Calculated properties

Q: What does r2SCAN give for a-Si0.8La0.2O1.9 in contact with Ge (remark: a learned potential made the glass; this method failed its lab check)?
A: The density ρ of the insulating film is 3.149 g/cm³ and the high-frequency dielectric constant of the insulator is 2.517.

Task: estimate the r2SCAN result for a-B2Ge2O7 in contact with 4H-SiC (remark: a learned potential made the glass).
Answer: density ρ of the insulating film 2.690 g/cm³ and high-frequency dielectric constant of the insulator 2.238

Q: What does r2SCAN give for amorphous Zr0.6Ta0.4O2.2 on GaP (remark: a learned potential made the glass; this method failed its lab check)?
A: The density ρ of the insulating film is 6.097 g/cm³ and the high-frequency dielectric constant of the insulator is 4.300.

Q: What does r2SCAN give for a-Ga0.9Zn0.1O1.45 in contact with Si (remark: a learned potential made the glass; this method failed its lab check)?
A: The density ρ of the insulating film is 5.151 g/cm³ and the high-frequency dielectric constant of the insulator is 3.522.

Task: estimate the r2SCAN result for a-La0.6Al0.4O0.91N0.39 in contact with 4H-SiC (remark: a learned potential made the glass).
Answer: density ρ of the insulating film 5.128 g/cm³ and high-frequency dielectric constant of the insulator 4.315

Task: estimate the r2SCAN result for a-Zr0.8Y0.2O1.9 in contact with Ge (remark: a learned potential made the glass; this method failed its lab check).
Answer: density ρ of the insulating film 5.352 g/cm³ and high-frequency dielectric constant of the insulator 4.465

Q: What does r2SCAN give for a-La2Sr2O5 in contact with single-layer MoS2 (remark: a learned potential made the glass; this method failed its lab check)?
A: The density ρ of the insulating film is 4.973 g/cm³ and the high-frequency dielectric constant of the insulator is 3.597.

Task: estimate the r2SCAN result for a-GeZnO3 in contact with 4H-SiC (remark: a learned potential made the glass).
Answer: density ρ of the insulating film 4.438 g/cm³ and high-frequency dielectric constant of the insulator 3.136